- AuSbTe in C2/c, temperature: 600, doping: 19: a constant relaxation time in r2SCAN with spin-orbit coupling Seebeck coefficient with 10¹⁹ electrons per cm³ at 600 K from the bands alone -161 μV/K, Seebeck coefficient with 10¹⁹ holes per cm³ at 600 K from the bands alone 92 μV/K
- Y₃Sr₂N₄ in R-3m, no. 166: GGA-PBEsol bulk modulus 72 GPa
- GeF₄ in I4/mmm, no. 139: optB86b-vdW net magnetic moment 0.0 μB/atom
- MoVCaSrO₆ in P2₁, no. 4, wavelength: 633, thickness: 10: r2SCAN meta-GGA redness a* 64, yellowness b* -1, chroma C* 64, share of sunlight that a flat surface absorbs 47 %, transmittance of daylight through a film 10 nm thick 98 %, width of the hyperbolic range of photon energy 0.04 eV
- TcIrMg₂O₆ in Pc, no. 7, u: 4.0, double counting: following, bands: r2scan, kelvin: 600: r2SCAN+DMFT at 600 K with U = 4 eV resistivity's change with a tenth of the assumed scattering rate 54 %
- NOF in Pnma, (201) surface: r2SCAN+rVV10 surface energy 0.1 J/m2
- Al₆Mg₅O₁₄ in C2/m, no. 12: r2SCAN meta-GGA volume 9 Å³/atom
- Ni₃ZnMgO₈ in R-3m, no. 166: r2SCAN+U net magnetic moment 0.0 μB/atom